First-principles data

At the r²SCAN+rVV10 level, Fm-3m Th(100) on F-43m BAs(110) shows a shortest film–substrate distance of 2.69 Å and an interfacial dipole shift of -1.35 eV.

At the r²SCAN+rVV10 with HSE06 band edges level, strontium sulfide (100) (Fm-3m)/indium fluoride (11-20) (R-3c) shows a ΔE_v (SrS relative to InF3) of 5.28 eV and a ΔE_c (SrS relative to InF3) of 2.25 eV.

According to DFT (r2SCAN), yttrium(II) oxide (YO) [Fm-3m] (remark: the crystal is unstable) has a −ΔE for reaction with Mg(s) of 1.62 eV per Mg atom.

At the r²SCAN+rVV10 with HSE06 band edges level, I4/mcm SrS2(100) on P4/nmm BiOCl(001), fit 2 shows a ΔE_v (SrS2 relative to BiOCl) of 3.11 eV and a ΔE_c (SrS2 relative to BiOCl) of 2.12 eV.